First-principles data

- tetragonal SnNi2Sc5 (I4/mcm): r²SCAN net spin moment (with spin-orbit coupling) 0.44 μB per formula unit
- BaAg4Al4 (P42/nmc): r²SCAN field gradient Vzz (Ba) -1.04 ×10²¹ V/m², field gradient's asymmetry (Ba) 0.00, quadrupole coupling size (Ba) 5.94 MHz, highest NQR line (Ba) 2.97 MHz, field gradient Vzz (Ag) -4.97 ×10²¹ V/m², field gradient's asymmetry (Ag) 0.68
- monoclinic ZnCd2PbF8 (P2/m): r2SCAN with spin–orbit coupling valence spin splitting 0.00 meV, valence spin splitting coefficient α 0.00 eV Å, conduction spin splitting 0.00 meV, conduction spin splitting coefficient α 0.00 eV Å
- trigonal IrCuAsO6 (P-31c): r²SCAN sizes of spin moments (with spin-orbit coupling, Cu) 0.73 μB, sizes of spin moments (with spin-orbit coupling, Ir) 0.61 μB, sizes of spin moments (with spin-orbit coupling, O) 0.16 μB, net spin moment (with spin-orbit coupling) 2.64 μB per formula unit
- monoclinic CdAgRbBr4 (P21/m): r2SCAN+rVV10 nearest neighbours (Cd–Br) 2.57 Å, nearest neighbours (Ag–Br) 2.64 Å, nearest neighbours (Rb–Br) 3.36 Å
- InOCl (Pmmn): r2SCAN with spin–orbit coupling valence spin splitting 0.00 meV, valence spin splitting coefficient α 0.00 eV Å, conduction spin splitting 0.00 meV, conduction spin splitting coefficient α 0.00 eV Å
- hexagonal Fe2BP3O12 (P63/m): r2SCAN+U elastic constant (C11) 155 GPa, elastic constant (C12) 6.8 GPa, elastic constant (C13) 45.8 GPa, elastic constant (C33) 164 GPa, elastic constant (C44) 29.1 GPa
- orthorhombic CuOsZr3 (Cmcm): r²SCAN plasma frequency 3.19 eV, rms Fermi velocity 2.99 ×10⁵ m/s, resistivity times mean free path 15.5 ×10⁻¹⁶ Ω m², lowest plasma frequency 2.60 eV, highest plasma frequency 3.86 eV, resistivity times mean free path along best axis 10.9 ×10⁻¹⁶ Ω m²
- tetragonal AgBa8As5 (I-4): r2SCAN+rVV10 nearest neighbours (Ba–As) 3.23 Å, nearest neighbours (Ba–Ag) 3.47 Å
- tetragonal AuRhFe2 (I4/mmm): r²SCAN nearest neighbours (Fe–Au) 2.69 Å, nearest neighbours (Fe–Rh) 2.69 Å
- rhombohedral Sc8GeAs3Te4 (R-3m): r²SCAN elastic constant (C11) 143 GPa, elastic constant (C12) 39.0 GPa, elastic constant (C13) 49.6 GPa, elastic constant (C33) 130 GPa, elastic constant (C44) 60.5 GPa, elastic constant (C14) -15.7 GPa
- α-PbF2 (Pnma): r²SCAN formation energy -2.56 eV per atom [experiment: formation enthalpy = -677 kJ/mol (orthorhombic)]